Compound; Symmetry; System; Theory; Result
Cu3Si2; R-3m, no. 166; (10-11) surface plane, 9.3 Å film; HSE; work function Φ 4.6 eV
MgCdRh8Zn4Ge2; I4/mmm, no. 139; -; r²SCAN; "crystal density 10.23 g cm⁻³; average nearest-neighbor distance 2.589 angstrom; a 6.024 angstrom; lattice constant c 12.23 angstrom; average nearest-neighbor distance around Mg (CN = 8) 2.662 angstrom; average nearest-neighbor distance around Cd (CN = 8) 2.692 angstrom"